Calculated properties

With r²SCAN+rVV10, we obtain for initially bare Au(100), after adsorbing 8.9 I per nm² (1.34 nm² cell) (remark: a rebuilt layer, which a real surface needn't reach; from a provisional projection) a mean ICOHP of the intact back bonds to Au before the modification (surface Au bonded to 1 I of the added atoms) of -0.70 eV and a mean ICOHP of the intact back bonds to Au after the modification (surface Au bonded to 1 I of the added atoms) of -0.68 eV.